Simulation summary

According to PBE+D4, ordered Cd0.75Zn0.25Te0.5Se0.5 (Pm, #6) (biaxially strained by -0.75% in the (001) plane) has an orientationally averaged effective hole mass (harmonic average) of 0.160 m_0.
At the GGA-PBE level, Al1 In1 O3 (Imma, #74) (biaxially strained by +2% in the (010) plane) shows a calculated band-gap energy of 1.48 eV.
In experiments on KCl (Fm-3m), the electronic permittivity is 2.1 (NaCl type, infrared reflectivity oscillator fit) and the refractive index is 1.454 (at 10600 nm). According to GGA-PBE, rock-salt KCl (Fm-3m) has an average high-frequency dielectric constant of 2.292, a zero-frequency electronic refractive index (directional average) of 1.514 and a n_e − n_o of 0.000.
At the rev-vdW-DF2 level, Ge1 Mg1 O2 (P4mm, #99) shows an electron effective mass m* of 0.73 m_0.
According to GGA-PBEsol, MnFePdNi5 (P4/mmm) (+0.8% biaxial strain in the (100) plane) has a near-Fermi-level density of states (DOS, window half-width ≈ 0.2 eV) of 0.704 states/eV per atom, a spin polarization near the Fermi level of -39.74 %, a largest local spin magnetic moment μ_spin of 3.464 μB, an elastic strain energy of 1.243 meV per atom and a half-trace of the in-plane stress tensor (compression negative) of 2.154 GPa.
At the LDA level, Ag2 Au2 Pd1 Sb1 (P-4m2, #115) shows a near-Fermi-level density of states (DOS, window half-width ≈ 0.2 eV) of 0.413 states/eV per atom.
At the LDA level, K1 O6 Sc1 Zr2 (P4/mmm, #123) shows a calculated direct gap E_g,dir of 1.954 eV.
At the GGA-PBEsol level, Cd1 O1 Se1 Zn1 (I212121, #24) shows a formation energy per atom of -0.87 eV/atom.
According to HSE06+D3(BJ), Hg6 S1 Se5 (P3m1, #156) (lattice fixed to that of Cd6SSe5) has a calculated band-gap energy of 0.00 eV.
According to GGA-PBEsol, BaPbZr2O6 (Pmm2) (-1% uniaxial strain along [010]) has an a-axis lattice constant of 4.173 angstrom, a unit-cell parameter b of 8.242 angstrom, a unit cell dimension c of 4.217 angstrom, a ρ of 7.133 g/cm3, an average nearest-neighbor distance of 2.174 angstrom and a distance from barium to the closest atom in its first coordination shell of 2.850 angstrom.
At the r²SCAN level, O3 Ru1 Ti1 (R3c, #161) shows an orientationally averaged effective hole mass (harmonic average) of 1.104 m_0.
Measurements on unstrained SnO2 (P42/mnm) find a band gap of 3.5 eV (approximate). At the GGA-PBE level, anatase-type SnO2 (I41/amd) (on the lattice of ZrO2) shows a calculated direct gap E_g,dir of 1.266 eV.
According to r2SCAN+D3(BJ)-ATM, B1 Ga1 N1 P1 (P3m1, #156) has a C33 of 463.1 GPa, a C44 of 93.55 GPa, an isotropic Poisson ratio (VRH) of 0.203, an empirical-model Hv of 19.50 GPa, a longitudinal wave velocity of the polycrystalline aggregate of 8.819 km s⁻¹ and a polycrystalline transverse sound velocity of 5.385 km s⁻¹.
According to GGA-PBE, LuBi2O4Cl (P4/mmm) (-0.5% biaxial strain in the (001) plane) has a static dielectric constant κ of 25.4.
According to LDA, rocksalt magnesium telluride (initial structure: P3121) (remark: doubtful: it includes the strain energy of another functional's geometry) has an energy relative to the rock-salt phase of 2.25 meV per atom.
According to r²SCAN, Pt1 S3 Se1 Sn1 (Ima2, #46) has an orientationally averaged effective hole mass (harmonic average) of 0.562 m_0.
At the GGA-PBE level, Au3 Ba2 O8 Sb3 (R32, #155) (under an applied pressure of 2.5 GPa) (remark: doubtful) shows a distance from antimony to the closest atom in its first coordination shell of 2.175 angstrom.
At the GGA-PBEsol level, Zn5STe4 (R3m) (+2.4% biaxial strain in the (0001) plane) shows an orientationally averaged effective hole mass (harmonic average) of 0.207 m_0, an elastic strain energy of 9.279 meV per atom and a half-trace of the in-plane stress tensor (compression negative) of 2.389 GPa.
At the GGA-PBEsol level, C1 Mo2 N2 Ta1 (P-6m2, #187) (remark: without LO-TO splitting) shows a highest optical phonon frequency at Γ of 683 1/cm.
According to GGA-PBEsol, CuAl3 (Cmmm) has an incompressibility of 109 GPa.
According to HSE06@PBE, B1 F2 Mg2 Na1 O3 (R32, #155) (under an applied pressure of 5 GPa) has a calculated direct gap E_g,dir of 6.436 eV.
At the GW (G0W0 from PBE) level, Ba2 O6 Sn1 Ti1 (Fm-3m, #225) (biaxially strained by +2% in the (001) plane) shows a calculated direct gap E_g,dir of 4.031 eV.
At the CHGNet 0.3.0 (machine-learned potential) level, Ge1 O6 Ti2 (C222, #21) (+2.4% [100] uniaxial strain) shows an elastic strain energy of 1.185 meV per atom and a uniaxial normal stress (compression negative) of 0.848 GPa.
At the SevenNet-l3i5 (machine-learned potential) level, C2 Si1 Ti1 (P3m1, #156) shows a volume of 11.7 Å3/atom.